DFT results

r2SCAN + spin-orbit coupling predicts that C12H10N2O4SZn in C2/c has a spin-orbit-induced spin splitting in the valence band of 0.00 meV, a linear-in-k valence-band spin-splitting parameter of 0.00 eV Å, a conduction band spin-splitting energy of 0.00 meV and a spin-splitting strength α in the conduction band of 0.00 eV Å. r2SCAN predicts that K₅(PO₄)F₂ in Amm2, no. 38 has a hole effective mass along [100] of 2.5 m0. r2SCAN+rVV10 predicts that CaMg₂SbAs in P3m1, no. 156 has an average electron effective mass of 0.38 m0. r2SCAN gives Rb₃NpGe₂O₈ in C2/m, no. 12 a hole mass along the b-axis of 2.6 m0 and a hole effective mass along [100] of 14 m0.